1. amorphous mixed oxide of indium, gallium and zinc in the atomic proportions 1:1:2, In atom (with a share of the trapped electrons; neighbours O at 2.11, 2.21, 2.31 and 2.52 Å; nearest metal Ga at 2.56 Å; 3.98 Å from the defect) at interstitial H (charge -1; as a hydroxyl; nearest metals Ga at 2.5 Å, In at 2.7 Å, Ga at 2.8 Å, In at 3.0 Å and Zn at 3.1 Å): HSE06 ΔSCF on r2SCAN geometries (remark: not checked against measurements; a learned potential made the glass; the structure isn't a minimum in HSE06; metals trap two of the electrons, and in HSE06 such forms are almost never as stable as charge +1; includes a lasting rearrangement of the glass; without the cell's charged background, about 0.2 eV higher per unit of positive charge) In 3d chemical shift in binding energy, referenced to the average of all In sites in the defect-free film 0.01 eV
2. melt-quenched amorphous InGaZnO4 (quench rate 270 K/ps), In atom (neighbours O at 2.07, 2.07, 2.13, 2.36 and 2.38 Å; nearest metal Ga at 2.96 Å), non-defective cell, melt-quench realization 7: HSE06 ΔSCF on r2SCAN geometries (remark: not checked against measurements; a learned potential made the glass) In 3d chemical shift in binding energy, referenced to the average of all In sites in the defect-free film 0.32 eV
3. indium zinc oxide (amorphous, 1 In per 5 Zn), random atom, no defects introduced: LAK ΔSCF on r2SCAN geometries (remark: not checked against measurements; a learned potential made the glass) average In 3d chemical shift from the mean indium binding energy in the defect-free film (4 sites) -0.29 eV, shift in In 3d core-electron binding energy (ΔCEBE) from the In average of the film without defects, minimum of 4 sites -0.57 eV, highest of 4 site-resolved indium 3d binding-energy shifts, with the indium mean in the defect-free film taken as zero -0.13 eV, 1-sigma scatter of the indium 3d core-electron binding energy shift (ΔCEBE) across 4 sites 0.20 eV, average O 1s chemical shift from the mean oxygen binding energy in the defect-free film (16 sites) 0.02 eV, shift in O 1s core-electron binding energy (ΔCEBE) from the O average of the film without defects, minimum of 16 sites -0.56 eV
4. amorphous mixed oxide of indium, gallium and zinc in the atomic proportions 3:2:1, In atom (with a share of the trapped electrons; neighbours O at 2.10, 2.16, 2.22 and 2.31 Å; nearest metal In at 2.82 Å; 5.3 Å from the defect) at interstitial H (charge -1; as a hydroxyl; nearest metals In at 2.6 Å, In at 2.7 Å, In at 2.9 Å, In at 2.9 Å and Ga at 3.2 Å): r2SCAN ΔSCF (remark: not checked against measurements; a learned potential made the glass; it may ionize in a larger cell; metals trap two of the electrons, and in HSE06 such forms are almost never as stable as charge +1; without the cell's charged background, about 0.2 eV higher per unit of positive charge) In 3d chemical shift in binding energy, referenced to the average of all In sites in the defect-free film -0.58 eV